Simulation summary

We ran r2SCAN on an O atom (bonded to 2 Ga and 1 Zn; 3.11 Å from the defect) at interstitial H (charge -1; as a hydroxyl; nearest metals Ga at 2.4 Å, Zn at 2.5 Å, Ga at 2.5 Å, Zn at 2.7 Å and Zn at 2.8 Å) in amorphous InGaZnO4 cooled from the melt at 3 K/ps (remark: such values missed their lab check; a learned potential made the glass; it may ionize in a larger cell; metals trap two of the electrons, and in HSE06 such forms are almost never as stable as charge +1; includes a lasting rearrangement of the glass) and found that its ¹⁷O quadrupole coupling C_Q (eQV_zz/h) is 4.91 MHz and its asymmetry η_Q of the quadrupole coupling tensor is 0.24.